Simulation summary

compound & theory & remark & Allen-Feldman thermal conductivity at 300 K [W m-1 K-1] & D$_{th}$ at 300 K [mm²/s] \\
\hline
amorphous As16Se48S26Te10 & r²SCAN+rVV10 & a learned potential made the glass; this method failed its lab check; its conductivities tend to be low & 0.134 & 0.103 \\
melt-quenched amorphous Si$_{67}$C$_{33}$ (density 2.376 g/cm³) & r²SCAN+rVV10 & a learned potential made the glass; this method failed its lab check; its conductivities tend to be low & 0.839 & 0.468 \\
melt-quenched amorphous 55.8Bi$_2$O$_3$-21.2Al$_2$O$_3$-23ZnO (mol%) & r²SCAN+rVV10 & a learned potential made the glass; this method failed its lab check; its conductivities tend to be low & 0.513 & 0.246 \\
melt-quenched amorphous Ge$_{24}$As$_{30}$Te$_{46}$ & r²SCAN+rVV10 & a learned potential made the glass; this method failed its lab check; its conductivities tend to be low & 0.132 & 0.105 \\
amorphous In54Sn31Zr15 oxide & r²SCAN+rVV10 & a learned potential made the glass; this method failed its lab check; its conductivities tend to be low & 0.828 & 0.336 \\
melt-quenched amorphous 51.7Ta$_2$O$_5$-20.7Al$_2$O$_3$-27.6GeO$_2$ (mol%) & r²SCAN+rVV10 & a learned potential made the glass; this method failed its lab check; its conductivities tend to be low & 0.701 & 0.316 \\
melt-quenched amorphous Si$_{22}$C$_{18}$N$_{21}$H$_{39}$ (density 2.007 g/cm³) & r²SCAN+rVV10 & a learned potential made the glass; this method failed its lab check; its conductivities tend to be low & 0.728 & 0.389 \\
melt-quenched amorphous Si$_{0.91}$Al$_{0.09}$O$_{0.387}$N$_{1.046}$ & r²SCAN+rVV10 & a learned potential made the glass; this method failed its lab check; its conductivities tend to be low & 1.35 & 0.653 \\
melt-quenched amorphous Si$_{79}$C$_{21}$ (density 2.414 g/cm³) & r²SCAN+rVV10 & a learned potential made the glass; this method failed its lab check; its conductivities tend to be low & 0.746 & 0.418 \\
melt-quenched amorphous Ge$_{28}$Sb$_5$Te$_{24}$Se$_{43}$ & r²SCAN+rVV10 & a learned potential made the glass; this method failed its lab check; its conductivities tend to be low & 0.138 & 0.110 \\
amorphous Sn71Hf29 oxide & r²SCAN+rVV10 & a learned potential made the glass; this method failed its lab check; its conductivities tend to be low & 0.810 & 0.329 \\
melt-quenched amorphous Si$_{0.7}$Al$_{0.13}$Zr$_{0.09}$Y$_{0.08}$O$_{0.987}$N$_{0.605}$ & r²SCAN+rVV10 & a learned potential made the glass; this method failed its lab check; its conductivities tend to be low & 0.996 & 0.479 \\
melt-quenched amorphous 37.9Al$_2$O$_3$-55.2HfO$_2$-6.9SrO (mol%) & r²SCAN+rVV10 & a learned potential made the glass; this method failed its lab check; its conductivities tend to be low & 0.885 & 0.360 \\
melt-quenched amorphous 68.2Nb$_2$O$_5$-18.7La$_2$O$_3$-13.1SiO$_2$ (mol%) & r²SCAN+rVV10 & a learned potential made the glass; this method failed its lab check; its conductivities tend to be low & 0.732 & 0.341 \\
melt-quenched amorphous 55SiO$_2$-37CaO-8TiO$_2$ (mol%) & r²SCAN+rVV10 & a learned potential made the glass; this method failed its lab check; its conductivities tend to be low & 0.812 & 0.405 \\
melt-quenched amorphous Si$_{43}$N$_{29}$H$_{28}$ (density 2.331 g/cm³) & r²SCAN+rVV10 & a learned potential made the glass; this method failed its lab check; its conductivities tend to be low & 0.769 & 0.407 \\
melt-quenched amorphous Zr$_{0.64}$Y$_{0.36}$O$_{1.324}$N$_{0.331}$ & r²SCAN+rVV10 & a learned potential made the glass; this method failed its lab check; its conductivities tend to be low & 0.962 & 0.407 \\
amorphous Ge43As17Se40 & r²SCAN+rVV10 & a learned potential made the glass; this method failed its lab check; its conductivities tend to be low & 0.194 & 0.132 \\
amorphous Ta54Si18Hf17Al11 oxide & r²SCAN+rVV10 & a learned potential made the glass; this method failed its lab check; its conductivities tend to be low & 0.640 & 0.297 \\
melt-quenched amorphous Ge$_{12}$Sb$_{11}$Te$_{72}$Se$_5$ & r²SCAN+rVV10 & a learned potential made the glass; this method failed its lab check; its conductivities tend to be low & 0.139 & 0.120 \\
amorphous Zr71Ti14Al9Hf6 oxide & r²SCAN+rVV10 & a learned potential made the glass; this method failed its lab check; its conductivities tend to be low & 1.04 & 0.403 \\
melt-quenched amorphous 67HfO$_2$-27TiO$_2$-6ZnO (mol%) & r²SCAN+rVV10 & a learned potential made the glass; this method failed its lab check; its conductivities tend to be low & 0.843 & 0.329 \\
amorphous Ti61Nb39 oxide & r²SCAN+rVV10 & a learned potential made the glass; this method failed its lab check; its conductivities tend to be low & 0.992 & 0.408 \\
melt-quenched amorphous Ge$_{45}$Te$_{16}$Se$_{39}$ & r²SCAN+rVV10 & a learned potential made the glass; this method failed its lab check; its conductivities tend to be low & 0.173 & 0.125 \\